Computed values

With GGA-PBE, we obtain for β-GaNi a cell length a of 2.920 Å, a ρ_calc of 8.562 g/cm^3 and a mean nearest-neighbour (NN) spacing of 2.529 Å. When it is measured, a = 2.87 Å (B2).
Calculations on anatase O2Ti (I41/amd) (-1% biaxial strain in the (110) plane) with GGA-PBEsol yield a cell length a of 3.775 Å, a cell parameter along the c axis of 9.468 Å, a ρ_calc of 3.932 g/cm^3, a mean nearest-neighbour (NN) spacing of 1.928 Å, a shortest bond length from O to its first coordination sphere of 1.928 Å and a longest O bond length in the first coordination shell of 1.977 Å. In the lab, unstrained O2Ti (anatase, I41/amd) shows a = 3.776, c = 9.486 Å and a density of 3.84 g/cm³.